Calculated properties

formula & space group & system & theory & calculated maximum bandgap in the neighbourhood of the Fermi energy [eV] & calculated energy of the lowest unoccupied state relative to the highest occupied state [eV] \\
\hline
Ba$_2$CePtO$_6$ & Fm-3m & point defect K$_{Ba}$, 1 out of 6 & HSE06 & 3.053 & 0.000 \\